formula & symmetry & case & method & remark & result \\
\hline
Ba2Gd2Si4O13 & C2/c, No. 15 & temperature: 300 K & r²SCAN & - & lattice thermal conductivity 2.5 W/(m K); isotopically pure lattice thermal conductivity 2.6 W/(m K); lattice thermal conductivity in 100 nm grains 1.9 W/(m K); lattice thermal diffusivity 1.2 mm²/s; isochoric heat capacity 2.12 MJ/(m³ K); heat capacity weighted anharmonic linewidth percent of frequency 1.6 \\
MgAl2SiN4 & I-42m & holes & r2SCAN+SOC & - & Seebeck coefficient at 600 K (doping 1e+18 per cm³) 835 μV/K; Seebeck coefficient at 600 K (doping 1e+19 per cm³) 637 μV/K; Seebeck coefficient at 600 K (doping 1e+20 per cm³) 439 μV/K; Seebeck coefficient at 600 K (doping 1e+21 per cm³) 242 μV/K \\
ordered Mg0.5Zn0.5O & P3m1, No. 156 & holes in the valence band & HSE06+SOC & - & Seebeck coefficient at 900 K (doping 1e+18 per cm³) 803 μV/K; Seebeck coefficient at 900 K (doping 1e+19 per cm³) 605 μV/K; Seebeck coefficient at 900 K (doping 1e+20 per cm³) 407 μV/K; Seebeck coefficient at 900 K (doping 1e+21 per cm³) 212 μV/K \\
TlSbO3 & P-31c, No. 163 & - & r2SCAN and r2SCAN+rVV10 & - & electronic permittivity 4.24; ionic permittivity 6.35; refractive index 2.06; birefringence 0.055; reflectance below the gap 0.120; electronic polarisability 10.7 Å³ per formula unit \\
Sr2TiO3F2 & P4/nmm & holes & HSE06+SOC & - & highest power factor over relaxation time (300 K) 7.6 ×10¹⁰ W/(m K² s); highest power factor over relaxation time (600 K) 15 ×10¹⁰ W/(m K² s); highest power factor over relaxation time (900 K) 21 ×10¹⁰ W/(m K² s) \\
hexagonal LaCl3 & P63/m & - & r2SCAN+rVV10 and r2SCAN & - & strongest infrared line 165 cm-1; strongest infrared line's intensity 458 km/mol; total infrared intensity 836 km/mol; highest polar longitudinal frequency 255 cm-1 \\
Sr8N4S & F-43m, No. 216 & - & r2SCAN+rVV10 & - & mean phonon frequency (Sr) 122 cm-1; mean phonon frequency (N) 300 cm-1; mean phonon frequency (S) 201 cm-1 \\
TlSmMo2O8 & P4/nnc, No. 126 & - & r²SCAN & - & static dielectric constant 14.4 \\
ordered ZnTe0.2Se0.8 & R3m, No. 160 & electron transport & HSE06+SOC & - & Seebeck coefficient at 600 K (doping 1e+18 per cm³) -329 μV/K; Seebeck coefficient at 600 K (doping 1e+19 per cm³) -150 μV/K; Seebeck coefficient at 600 K (doping 1e+20 per cm³) -45 μV/K \\
HfSiO4 & I41/amd & - & r²SCAN & - & band gap's slope at 300 K (by vibrations at a fixed lattice) -0.58 meV/K; band gap's zero point shift (by vibrations at a fixed lattice) -600 meV; band gap's shift at 300 K (by vibrations at a fixed lattice) -684 meV \\
ilmenite silver antimonate & R-3, No. 148 & - & HSE06 & - & electronic permittivity 3.93; refractive index 1.98; birefringence 0.054; reflectance below the gap 0.108; electronic polarisability 8.14 Å³ per formula unit \\
half-Heusler TaRhSn & - & electron transport & HSE06+SOC & - & Seebeck coefficient at 300 K (doping 1e+18 per cm³) -467 μV/K; Seebeck coefficient at 300 K (doping 1e+19 per cm³) -272 μV/K; Seebeck coefficient at 300 K (doping 1e+20 per cm³) -107 μV/K; Seebeck coefficient at 300 K (doping 1e+21 per cm³) -35 μV/K \\
1H-CaAlSi & P-6m2, No. 187 & - & r²SCAN & - & percent change of axes for 1 percent of volume (a) 0.20; percent change of axes for 1 percent of volume (c) 0.60 \\
Ba2ZnTeO6 & Fm-3m, No. 225 & temperature: 300 K & r²SCAN & - & cubic forces at classical thermal displacements percent of harmonic 16; four phonon percent of heat carrying phonons scattering 13; tunnelling percent of conductivity 6 \\
NiMnCr2O6 & R3, No. 146 & - & r2SCAN+U & without LO-TO splitting & highest zone-center phonon frequency 656 cm⁻¹ \\
Ge4SiS6 & Cc, No. 9 & - & r2SCAN+rVV10 and r2SCAN & - & electron Frohlich coupling 1.35; electron polaron binding 40 meV; electron polaron mass 1.2 m_e; hole Frohlich coupling 1.49; hole polaron binding 45 meV; hole polaron mass 1.6 m_e \\
ZrZn2Ge2 & Cmcm, No. 63 & - & r²SCAN & - & superconducting gap 0.062 meV; London penetration depth 63 nm; coherence length 1300 nm; Sommerfeld coefficient with phonon enhancement 5.0 mJ/(K² mol of formula units); states of both spins at Fermi level 0.30 per eV per atom; plasma energy 3.7 eV \\
D019 WIr3 & - & - & r²SCAN & - & root mean square Fermi speed 0.52 ×10⁶ m/s; coupling weighted logarithmic mean phonon energy 18 meV; coupling weighted root mean square phonon energy 19 meV; lambda times mean square phonon energy 150 meV²; phonon energy below which half of lambda lies 19 meV; highest phonon energy 26 meV \\
pyrite-type magnesium ditelluride & Pa-3, No. 205 & - & r2SCAN and r2SCAN+rVV10 & - & highest polar longitudinal frequency 255 cm-1 \\
LaRhGe2 & Cmcm, No. 63 & - & r²SCAN & - & mean on site force constant (La) 90 N/m; mean on site force constant (Rh) 165 N/m; mean on site force constant (Ge) 116 N/m \\
CaScMo2O8 & I-4, No. 82 & - & HSE06 & - & electronic permittivity 4.61; refractive index 2.15; birefringence 0.047; reflectance below the gap 0.133; electronic polarisability 18.5 Å³ per formula unit \\
Ba2OI2 & Ibam, No. 72 & - & HSE06 & - & electronic permittivity 3.63; refractive index 1.90; birefringence 0.022; reflectance below the gap 0.097; electronic polarisability 19.8 Å³ per formula unit \\
alpha-sodium manganese dioxide & - & - & r2SCAN+U & - & rms displacement along one axis at 298 K (Na) 0.091 Å; rms displacement along one axis at 298 K (Mn) 0.068 Å; rms displacement along one axis at 298 K (O) 0.078 Å \\
CuInSeS & Cc, No. 9 & - & r2SCAN+SOC & The undoped crystal's own electrons and holes change the coefficient by 10 μV/K or more up to 10¹⁸ per cm³ at 300 K, up to 10¹⁹ at 600 K and up to 10²⁰ at 900 K, and the second set's often at heavier doping and lower temperature too. Those values, of which some even have their sign reversed, hang on the gap, and on giving electrons and holes the same relaxation time. r2SCAN usually makes a gap too narrow. HSE06 gives these bands a gap of 1.00 eV & undoped Seebeck coefficient (best conducting, 300 K) -289 μV/K; undoped Seebeck coefficient (best conducting, 600 K) -141 μV/K; undoped Seebeck coefficient (best conducting, 900 K) -102 μV/K; undoped Seebeck coefficient (second, 300 K) -332 μV/K; undoped Seebeck coefficient (second, 600 K) -153 μV/K; undoped Seebeck coefficient (second, 900 K) -106 μV/K \\